Computed values

Task: estimate the r²SCANh result for SrCa(O₂)₂ in C2.
Answer: computed band gap 4.7 eV

Task: estimate the DFT-r2SCAN result for a (0001)-oriented Hf₆Sn₃C₄ surface in P6̄m2.
Answer: surface energy 0.7 J/m2